{"compound": "WF6 on 4H-SiC(0001) terminated by one H atom per surface Si atom", "system": "adsorbed without dissociation, 1.02/nm²", "method": "ωB97M-V//r2SCAN+rVV10", "remark": "not checked against measurements", "binding energy to the surface (negative if bound) [eV]": -0.24}
{"compound": "surface reaction cyclo[CH2CH2CH2CH2CH2CH](ads) → cyclo[CH2CH2CH2CH2CHCH](ads) + H(ads) on Rh(111)", "method": "r2SCAN+rVV10//rev-vdW-DF2", "remark": "not checked against measurements; the slab's lower magnetic state isn't used", "reaction energy at infinite separation of the adsorbed species [eV]": -0.44}
{"compound": "gaseous PbCl4", "system": "name: lead tetrachloride", "method": "ωB97M-V without VV10//ωB97X-D3(BJ)", "dipole moment [D]": 0.02}
{"compound": "MoH(CO)3(ads) → MoH(CO)2(ads) + CO(ads) on Mo(110)", "method": "harmonic transition-state theory on RPBE//rev-vdW-DF2", "base-10 logarithm of the forward reaction rate constant in s⁻¹ at 200 °C": 11.0, "base-10 logarithm of the forward reaction rate constant in s⁻¹ at 300 °C": 11.3, "base-10 logarithm of the forward reaction rate constant in s⁻¹ at 400 °C": 11.5, "log10 of the reverse reaction rate per site in s⁻¹ at unit coverages and 300 °C": 7.6}